DFT results

AgLa<sub>6</sub>Pt (I4/mmm, No. 139); DFT (r2SCAN); mean Bader basin volume V<sub>Bader</sub> of La: 32.2 Å³; mean Bader basin volume V<sub>Bader</sub> of Pt: 34.2 Å³; mean Bader basin volume V<sub>Bader</sub> of Ag: 29.1 Å³
Pd<sub>5</sub>SrTe<sub>2</sub> (Immm, No. 71); DFT (r2SCAN); ΔE<sub>f</sub>: -0.54 eV atom⁻¹